Simulation summary

At the PBEsol level, TiH (titanium hydride) [Fm-3m] shows a density of 4.56 g/cm³ and a states at Fermi level of 0.93 per eV per atom. According to r²SCAN, Pd2B [Pnnm] has a density of 9.76 g/cm³, an energy above competing phases of -32 meV/atom, a cohesive energy of 5.07 eV/atom and a states at Fermi level of 0.26 per eV per atom. In experiments on it, the density is 9.93 g/cm³ (orthorhombic, theoretical density). At the r2SCAN+rVV10 level, K₂InNbS₄ (potassium indium niobium sulfide) [I-42m] shows a density of 3.14 g/cm³, an energy above competing phases of 130 meV/atom and a cohesive energy of 4.12 eV/atom. According to r²SCAN, Cs₂KCoH₆ (cesium potassium cobalt hydride) [Fm-3m] has a density of 3.79 g/cm³, an energy above competing phases of 6 meV/atom and a cohesive energy of 2.37 eV/atom.